Q: What does DFT (r2SCAN) give for CeRu2CP (Cmcm)?
A: The modulus of rigidity is 83 GPa and the modulus of elasticity is 218 GPa.

Q: What does r2SCAN+rVV10 give for Cd₂AgLi₉ (P1̄)?
A: The crystal elongation from the Wulff construction is 1.02, the flatness of the minimum-surface-energy crystal shape is 1.01, the ⟨γ⟩_Wulff is 0.678 J m⁻², the energy of formation of a 5 nm nanocrystal is -0.029 eV per atom and the sphericity of the Wulff shape is 0.96.